Within DFT-PBEsol, the Sb_Co defect in cubic AlCoMn₂ (space group F-43m) (1 in 8) (remark: doubtful) is found to have a cell spin magnetic moment of 18 μB and a maximum spin magnetic moment on a single atom of 2.508 μB. Within DFT-PBEsol, the neutral V_F defect (site 2 of 3) in monoclinic F₆KRb₂Y (space group P2₁/c) (40-atom cell) is found to have a cell spin magnetic moment of 1 μB and a maximum spin magnetic moment on a single atom of 0.044 μB.